Simulation summary

- Tl2Se3 [C2/c], (001) surface, ending in Se over Tl, from the bulk band edges: DFT-HSE06 conduction band minimum below the vacuum level 3.48 eV
- CaGe4O9 [C2], (100) surface, ending in O over Ge (out of GeO), O (out of GeO) and O: DFT-r2SCAN surface energy σ 1.17 J m-2
- Ce3 In1 [Pm-3m, cubic], dilute Mg dopant: DFT-r2SCAN (remark: it replaces In) solution energy at the solubility limit 0.35 eV, ΔV 0.1 Å³ per solute atom
- Gd5Ru2 [C2/c], (110) surface, ending in Gd over Ru: DFT-r2SCAN surface energy σ 1.11 J m-2
- half-Heusler ScAuSn, (110)-oriented surface, terminated by ScAuSn over ScAuSn: DFT-r2SCAN average surface stress (fxx + fyy)/2 (positive in tension) 1.3 N/m
- O6 Sb2 W1 [P-1, triclinic], point defect W_Sb, lattice site 2i, frac. coords [0.38, 0.92, 0.33]: r2SCAN with HSE06 band edges (remark: further charges may be stable) triple donor level (2+/3+) above Ev 2.06 eV, triple donor level (2+/3+) below Ec 0.39 eV
- (V0.75Al0.25)2O3 [C2/c, monoclinic], random solid solution: r2SCAN+U average V–O nearest-neighbor distance 2.02 Å, average Al–O nearest-neighbor distance 1.94 Å
- Rb2Cu(H2P2O7)2·2H2O [P-1, triclinic], (010)-oriented surface, terminated by a half layer of O over H: DFT-r2SCAN surface energy σ 0.29 J m-2
- Ag2GeS3 [Cmc21], Cl on S's site, site 8b at 0.16 0.2 0.39, in the growth that favours it most: r2SCAN with HSE06 band edges (remark: further charges may be stable) defect formation energy ΔHD,q (q = +1, EF = EV) -0.36 eV, defect formation energy ΔHD,q (q = 0, EF = EV) 0.98 eV, defect formation energy ΔHD,q (q = -1, EF = EV) 2.16 eV
- calcium gallate (CaGa2O4) [Pna21, orthorhombic], point defect Mg_Ga, 4a (0.15, 0.24, 0.35), allowed μi giving the lowest defect ΔHf: r2SCAN with HSE06 band edges defect formation energy ΔHD,q (q = +3, EF = EV) 1.10 eV, defect formation energy ΔHD,q (q = +2, EF = EV) 0.99 eV, defect formation energy ΔHD,q (q = +1, EF = EV) 2.48 eV, defect formation energy ΔHD,q (q = 0, EF = EV) 2.46 eV, defect formation energy ΔHD,q (q = -1, EF = EV) 3.82 eV
- BaSrMnSe3 [Pnma], (001) surface, ending in Sr over Se and, on the other side, ending in Mn over Se: r2SCAN+rVV10 mean surface excess energy per unit area 0.60 J m-2, average isotropic surface stress (positive = tensile) 0.5 N/m
- barium tetratitanate (BaTi4O9) [Pmmn, orthorhombic], point defect O_i, in the growth environment that most promotes this defect: r2SCAN with HSE06 band edges (remark: further charges may be stable) defect formation enthalpy with the Fermi energy at midgap 1.79 eV
- Al2 Fe3 Mn1 [Cmmm, orthorhombic], (001)-oriented surface, terminated by 3 Fe over MnAl2: DFT-r2SCAN electron work function 4.58 eV
- F1 Fe1 O3 Te1 [P21/c, monoclinic], (011)-oriented surface, terminated by F over F and TeO: r2SCAN+U change in distance of the outermost F atoms from the slab midplane on relaxation 0.47 Å
- Hf1 O8 Zr3 [I-42m, tetragonal], point defect Cl_O, Wyckoff position 8i (0.25, 0.25, 0.85), at the chemical potential limit that most favours the defect: r2SCAN with HSE06 band edges defect formation energy ΔHD,q (q = +1, EF = EV) -1.63 eV, defect formation energy ΔHD,q (q = 0, EF = EV) 3.50 eV, defect formation energy ΔHD,q (q = -1, EF = EV) 8.29 eV
- As2 K3 La1 O8 [P21, monoclinic], (001)-oriented surface, terminated by O (out of KAsO) over KAs (out of KAsO) and O: DFT-r2SCAN surface energy σ 0.70 J m-2
- wurtzite BeSe [P63mc], Ga on Be's site: DD-RSH-CAM donor level (0/+) above Ev 3.31 eV, donor level (0/+) below Ec 1.27 eV, acceptor level (-/0) above Ev 3.35 eV, acceptor level (-/0) below Ec 1.22 eV
- MgZn3Ga2 [Immm], (100) surface, ending in MgZn3Ga2 over MgZn3Ga2: DFT-r2SCAN change in distance of the outermost Mg atoms from the slab midplane on relaxation 0.00 Å, change in distance of the outermost Zn atoms from the slab midplane on relaxation -0.03 Å
- Ag2 Ca3 Sr2 [C2/m, monoclinic], (20-1)-oriented surface, terminated by Sr over Ca: DFT-r2SCAN change in distance of the outermost Sr atoms from the slab midplane on relaxation -0.23 Å
- half-Heusler VRuSb, point defect Va_Sb: r2SCAN with HSE06 band edges transition level (+/3+) above Ev 0.22 eV, transition level (+/3+) below Ec 0.94 eV
- Nb0.5Mn0.5NiP [Pnma, orthorhombic], random solid solution: DFT-r2SCAN cell volume per atom 12.5 Å³/atom
- monoclinic zirconia, Hf–vacancy pair moving on the Zr sublattice, q=-4: RPA+ on r2SCAN's orbitals (remark: this method missed its lab check) barrier height for migration in the [0 0 1] direction 2.89 eV
- (Bi0.625As0.375)2S3 [Pnma, orthorhombic], random solid solution: r2SCAN+rVV10 cell volume per atom 24.5 Å³/atom
- Au1 Hf2 [I4/mmm, tetragonal], (103)-oriented surface, terminated by Au1 Hf2 over Au1 Hf2: DFT-r2SCAN average surface stress (fxx + fyy)/2 (positive in tension) 2.5 N/m